First-principles data

According to r2SCAN, TiNiPtAl in F-43m has a density of 9.81 g/cm³.

According to r2SCAN+rVV10, Sr4InSnN2 in Amm2 has an interband ε2 (3 eV) of 9.6 and an interband ε2 (5 eV) of 4.1.

At the r2SCAN+rVV10 level, Ca2CdSnCl8 in P2/m shows a hole mass (at 4° from [101]) of 0.72 m_e, a hole mass (along b) of 1.3 m_e and a hole mass (at 6° from [10−1]) of 7.7 m_e.

According to r2SCAN, KRhTeO6 in P312 has a nearest neighbours (Te–O) of 1.94 Å, a nearest neighbours (Rh–O) of 1.96 Å and a nearest neighbours (K–O) of 2.76 Å.

According to HSE06, CaAgSeI in R-3m has a calculated least direct gap of 2.55 eV, a calculated band gap with spin-orbit coupling of 2.40 eV and a calculated least direct gap with spin-orbit coupling of 2.40 eV.

At the r2SCAN level, CaSeO4 in Cmcm shows a gap slope with pressure of 24.3 meV/GPa, a calculated gap slope with log volume of -1.49 eV, a calculated least direct gap slope with log volume of -2.18 eV and a hydrostatic bulk modulus of 61.3 GPa.

At the r2SCAN level, LuBi2O4I in P4/mmm shows an electrons per atom (filled shells, Lu 5d) of 1.1, a band centre from the valence band top (filled shells, Lu 5d) of -3.53 eV, an electrons per atom (filled shells, Lu 4f) of 14, a band centre from the valence band top (filled shells, Lu 4f) of -2.70 eV, an electrons per atom (filled shells, Bi 6s) of 1.7 and a band centre from the valence band top (filled shells, Bi 6s) of -8.71 eV.

At the r2SCAN+U shifted to the HSE06 gap level, LiMnCrO4 in Imma shows a refractive index at 589 nm (along a) of 2.35, a refractive index at 589 nm (along b) of 2.25 and a refractive index at 589 nm (along c) of 2.36.